According to HSE06, ScGe2SbTe5 (space group P3m1) has a computed smallest direct gap of 0.670 eV.
According to PBEsol, a two-dimensional (2D) nanosheet of BiSbTe3 (both in-plane lattice constants changed by +4.5%) has a computed smallest direct gap of 0.926 eV.
According to vdW-DF-cx, LiNb2AgO6 (space group R32) (under uniaxial strain of +2% in the [0001] direction, other dimensions fixed) has a computed smallest direct gap of 1.317 eV.
According to LDA, CdMg3S3Te (space group P3m1) (+2% biaxial strain in the (0001) plane, other dimensions held) has a computed smallest direct gap of 0.727 eV.
At the HSE06@PBE level, ordered AlSe0.75S0.25 (space group P3m1) shows a computed smallest direct gap of 3.084 eV.
According to r2SCANh, GeSi2 (space group P3m1) (uniaxial strain ∥ [0001]: -2%) has a computed smallest direct gap of 1.681 eV.
According to HSE06, ordered Zr0.5Ti0.5S2 (space group P-3m1) (+2.4% biaxial (0001) strain at constant perpendicular cell length) (remark: doubtful: the step to a band edge, which was taken from another method's bands, may not hold here) has a computed smallest direct gap of 0.997 eV.
At the B3PW91 level, AsI3 (space group R-3) shows a computed smallest direct gap of 3.343 eV.